At the r2SCAN meta-GGA level, YSc<sub>3</sub>Pd<sub>2</sub> (Pmc2<sub>1</sub>) shows a number of electrons in occupied 4d states per Y atom of 2.1, an occupied Y 4d band center relative to the Fermi level of -1.67 eV, a number of electrons in occupied 3d states per Sc atom of 1.8, an occupied Sc 3d band center relative to the Fermi level of -1.47 eV, a number of electrons in occupied 4d states per Pd atom of 9.2 and an occupied Pd 4d band center relative to the Fermi level of -3.65 eV.

At the r2SCAN meta-GGA level, Ti<sub>4</sub>SnBiN<sub>2</sub> (P-6m2) shows a ρλ along the worst axis of 31.8 ×10⁻¹⁶ Ω m².